Formula; Symmetry; Method; ΔE_f [eV per atom]
Be3P2; Ibam; r2SCANh; -0.32